Simulation summary

compound  space group  theory  V/N [Å^3/atom]
TiMnRh2  P4/mmm  DFT-PBEsol  14